DFT results

ordered Cd0.125Zn0.875Se in F-43m | r²SCAN shifted to the HSE06 gap | zero-frequency electronic refractive index 2.47 | ε_inf 6.09 | refractive index at a wavelength of 589 nm 2.68 | direct absorption edge (α = 1 μm⁻¹) 2.24 eV | computed absorption threshold measured from the band-gap energy 0.02 eV | direct absorption edge (α = 10 μm⁻¹) 3.55 eV